Ti2CrPt9 (space group P4/mmm) by r²SCAN => incompressibility 248 GPa
BaSrAuP (space group F-43m) by r2SCAN+rVV10 => incompressibility 47 GPa
Ti2PdZn5 (space group I4/mmm) by r²SCAN => incompressibility 122 GPa
Pt5Sb (space group Cmmm) by r²SCAN => incompressibility 226 GPa
Hf4SiC2Sb (space group P-6m2) by r²SCAN => incompressibility 161 GPa
Ba2PtSe (space group P4/mmm) by r2SCAN+rVV10 => incompressibility 41 GPa
EuCu4P3 (space group P4/mmm) by r²SCAN => incompressibility 111 GPa
La6Al3S14 (space group P3) by r²SCAN => incompressibility 62 GPa
MgPd6Ga (space group Cmmm) by r²SCAN => incompressibility 155 GPa
Zn2Mn3O8 (space group Pmn21) by r2SCAN+U => incompressibility 164 GPa
C5H5CuN6O (space group P21/c) by r2SCAN+rVV10 => incompressibility 26 GPa
Ni7Pt3 (space group C2/m) by r²SCAN => incompressibility 224 GPa
La2MgGe2 (space group P4/mbm) by r²SCAN => incompressibility 64 GPa
ZnGeF6 (space group Fm-3m) by r²SCAN => incompressibility 100 GPa
Ba2PdSb2 (space group C2/m) by r2SCAN+rVV10 => incompressibility 44 GPa
CaMgPtSn (space group Amm2) by r²SCAN => incompressibility 67 GPa
Ca6AlN5 (space group P63/mcm) by r²SCAN => incompressibility 79 GPa
Ca3BiRu4O14 (space group R-3m) by r²SCAN => incompressibility 169 GPa
TaNb6Ge (space group R-3m) by r²SCAN => incompressibility 180 GPa
Ni6ZnIn (space group P4/mmm) by r²SCAN => incompressibility 182 GPa
SnNb(PO4)2 (space group C2/m) by r²SCAN => incompressibility 70 GPa
La2Rh3ZnSi4 (space group P-4m2) by r²SCAN => incompressibility 135 GPa
FeNi5Cu2 (space group I4/mmm) by r²SCAN => incompressibility 199 GPa
Ca6Zn2N (space group Fm-3m) by r²SCAN => incompressibility 32 GPa